DFT results

SrMg2Zr3N6 (C2/m)
functional: SCAN
remark: doubtful: it includes the strain energy of another functional's geometry
enthalpy of mixing ΔH_mix from the R-3m end members SrZrN2 and MgZrN2: 93.97 meV/atom